According to r2SCAN+rVV10, a CuInP2S6-type monolayer of CuYP2S6 (uniform polarization reversal at fixed lattice) (remark: not checked against measurements) has a ferroelectric switching barrier of 134.56 meV per 10-atom cell. At the GGA-PBEsol level, a CuInP2S6-type monolayer of AgSbP2S6 (uniform polarization reversal at fixed lattice) (remark: not checked against measurements) shows a ferroelectric switching barrier of 1.6 meV per 10-atom cell.